First-principles data

gallium aluminum oxide (Ga3AlO6) (Cm, #8) was studied in MACE-MPA-0 (machine-learned potential), where its heat of formation equals -2.3 eV/atom.

Within PBE, the (11-20) surface of LuRuS2 (R-3m) (3.9 Å film) is found to have a mean nearest-neighbour (NN) spacing of 2.420 Å, a vertical distance between the film's topmost and bottommost nuclei of 2.260 Å and a closest atom–atom distance of 2.379 Å.